Computed values

| Crystal | Symmetry | Method | Remark | Formation energy per atom [eV per atom] |
|---|---|---|---|---|
| Y3Ru2Au | P4/mmm | r²SCAN | doubtful: it includes the strain energy of another functional's geometry | -0.6 |